First-principles data

interstitial H in a non-crystalline In-Ga-Zn mixed oxide (In:Ga:Zn = 2:2:1 by moles of metal) (N = 168 atoms, sample 7) was studied in HSE06 (relaxed in HSE06) + transition-state theory with r²SCAN prefactors (remark: a learned potential made the glass; the activation energy is too high, to judge by measurements), where its log10 diffusion coefficient (cm²/s) of the defect with charge +1 at T = 100 °C equals -17.4, its log10 diffusion coefficient (cm²/s) of the defect with charge +1 at T = 200 °C equals -14.0, its log10 diffusion coefficient (cm²/s) of the defect with charge +1 at T = 300 °C equals -11.8 and its log10 diffusion coefficient (cm²/s) of the defect with charge +1 at T = 400 °C equals -10.3.
Within r²SCAN on HSE06 geometries, a vacancy of Ti in rutile TiO2 in P42/mnm (charge -3, spin 1/2, about C1 symmetry, nucleus: Ti with 6 O at 1.75 to 2.14 Å, 1.98 Å from the atom with the most spin) (remark: this charge is never the stable one) is found to have a ∫(ρ↑ − ρ↓) dV over the atom's Voronoi cell of -0.029 electrons.
Within transition-state theory on CCSD(T)//ωB97M-V, the gas-phase reaction BH3 → BH + H2 (remark: not checked against measurements) is found to have a log10 of the first-order rate coefficient at the high-pressure limit, in s⁻¹, at 200 °C of -23.7, a log10 of the first-order rate coefficient at the high-pressure limit, in s⁻¹, at 300 °C of -17.0 and a log10 of the first-order rate coefficient at the high-pressure limit, in s⁻¹, at 400 °C of -12.2.
tricarbonyl(2,3-dimethylbutadiene)ruthenium adsorbed on amorphous Al2O3 with 7.2 OH per nm² (non-dissociative adsorption, θ = 0.90 nm⁻²) was studied in r²SCAN+rVV10 (remark: not checked against measurements; one small patch, and a learned potential made the glass; the surface is metastable, as it has a lower form), where its adsorption energy (negative if bound) equals -0.98 eV.
the gas-phase dissociative electron attachment e⁻ + HfMeF3 → HfF3⁻ + CH3 was studied in CCSD(T)//ωB97X-D3(BJ) (remark: not checked against measurements), where its E_th (thermochemical, 0 K) equals 2.09 eV.
S on N's site next to interstitial N in wurtzite GaN in P63mc (charge 0, Cs symmetry, local vibrational mode: the highest of 4, shared by the defect's N and S) was studied in DFT-r2SCAN, where its harm. freq. equals 937 1/cm, its ω_harm (³²S → ³⁴S at the defect S atom) equals 930 1/cm and its harmonic vibrational frequency with the defect's ¹⁴N replaced by ¹⁵N equals 916 1/cm.
Within DFT-r2SCAN, LiCu2Ge in Fm-3m (remark: not checked against measurements) is found to have a squared free-carrier (Drude) plasma energy of 59.4 eV².
Within r²SCAN + SOC + Boltzmann transport with a constant mean free path, Mg2Ir5GeB2 in P4/mbm (r2SCAN-optimized geometry) (remark: the same calculation in r2SCAN missed its lab check; so anisotropic that a polycrystal's value can lie far from the mean) is found to have a single-band carrier concentration at 295 K from the absolute value of the mean R_H of 3.23 ×10²² cm⁻³ and a μ_H/λ at 295 K (mean free path λ in nm) of 0.656 cm²/(V s).
Within rev-vdW-DF2, AlBrCl2(a) → AlBrCl(a) + Cl(a) on the Al-terminated (110) face of Al3Ta (remark: this method missed its lab check) is found to have a transition-state energy relative to the adsorbed reactant of 0.50 eV and a transition-state energy relative to the gas-phase reactant of -1.87 eV.
Nb-substituted 2H-WSe2 (P63/mmc, 4.17% of W replaced, N_Nb = 6.7×10²⁰ cm⁻³) (layered bulk, neutral dopants in a periodic supercell, undoped r2SCAN+rVV10 lattice parameters, without SOC) was studied in HSE06 on r²SCAN+rVV10 geometries (remark: this method missed its lab check), where its conductivity effective mass along c for the undoped host with rigid bands at the same hole concentration equals 1.18 m0 and its hole optical effective mass perpendicular to c from the rigid bands of the pristine host at equal carrier density equals 0.664 m0.
polar orthorhombic (Pca21) ZrO2 with Gd on 6.25% of the cation sites and compensating vacancies on 1.56% of the O sites ((111) film at +1% biaxial strain, one quasi-random Zr30Gd2O63 cell, uniform polarization reversal with the polar and spacer layers swapping roles) was studied in r²SCAN+rVV10, where its mean displacement of the anion sublattice relative to the cation sublattice equals 0.499 Å and its Z* of an anion averaged over its travel equals -1.99 e.
A C atom (bonded to 2 C and O, and to Ti of the surface) of intact adsorbed hexafluoroacetylacetone (enol) on clean TiN(100) surface (surface concentration Γ = 0.86 nm⁻²) was studied in r²SCAN ΔSCF on r²SCAN+rVV10 geometries (remark: its lab check passed, but had no case like this; at best metastable, as a reacted form is lower), where its Fermi-referenced C 1s XPS binding energy calibrated to a single measured peak equals 286.00 eV.